First-principles data

| compound | space group | system | method | strain-induced change in total energy [meV per atom] | average in-plane stress (tensile positive) [GPa] |
|---|---|---|---|---|---|
| Zn2Si2PAs3 | C2 | +1% biaxial strain in the (001) plane | DFT (LDA) | 1.872 | 1.571 |